Simulation summary

V12Sn3Sb (Pmmm) / r²SCAN / V–V nearest-neighbor distance 2.45 Å / d_NN(V–Sb) 2.76 Å / d_NN(V–Sn) 2.78 Å
AgNb2Se4 (No. 156) / r²SCAN+rVV10 / d_NN(Ag–Se) 2.51 Å / d_NN(Nb–Se) 2.59 Å
gamma-Ag2O4W / r²SCAN / d_NN(W–O) 1.79 Å / d_NN(Ag–O) 2.48 Å
Cu3GaIn2Se6 (No. 5) / r²SCAN / d_NN(Cu–Se) 2.41 Å / d_NN(Ga–Se) 2.44 Å / d_NN(In–Se) 2.60 Å
ClTe2TlU (No. 11) / r²SCAN+rVV10 / d_NN(U–Cl) 2.55 Å / d_NN(U–Te) 3.02 Å / d_NN(Tl–Te) 3.34 Å
GaRu3Y2 (No. 166) / r²SCAN / d_NN(Ru–Ga) 2.64 Å / d_NN(Y–Ru) 3.09 Å
CsLiPdF6 (P312) / r²SCAN / d_NN(Pd–F) 1.92 Å / d_NN(Li–F) 2.05 Å / d_NN(Cs–F) 2.94 Å
InRbSn (No. 129) / r²SCAN / d_NN(In–Sn) 3.04 Å / d_NN(Rb–Sn) 3.71 Å
FeIrO7Y2 (No. 74) / r²SCAN+U / d_NN(Ir–O) 1.95 Å / d_NN(Fe–O) 2.00 Å / d_NN(Y–O) 2.19 Å
RuZr5 (No. 123) / r²SCAN / d_NN(Zr–Ru) 2.82 Å / Zr–Zr nearest-neighbor distance 3.15 Å
Mn2SeTe2 (No. 166) / r²SCAN+rVV10 / d_NN(Mn–Se) 2.71 Å / d_NN(Mn–Te) 2.71 Å
Ti4In (Immm) / r²SCAN / Ti–Ti nearest-neighbor distance 2.74 Å / In–In nearest-neighbor distance 2.98 Å
GaIr3Na4S8 (No. 166) / r²SCAN / d_NN(Ir–S) 2.40 Å / d_NN(Ga–S) 2.48 Å / d_NN(Na–S) 2.80 Å
Au4CuGa2La (No. 166) / r²SCAN / d_NN(Au–Ga) 2.64 Å / d_NN(Cu–Au) 2.66 Å / d_NN(La–Au) 3.15 Å
NaVP2S6 (Fdd2) / r²SCAN / d_NN(P–S) 2.02 Å / d_NN(V–S) 2.43 Å / d_NN(Na–S) 2.92 Å
HfZr3Mn8 (R3m) / r²SCAN / Mn–Mn nearest-neighbor distance 2.57 Å / d_NN(Hf–Mn) 3.02 Å / d_NN(Zr–Mn) 3.03 Å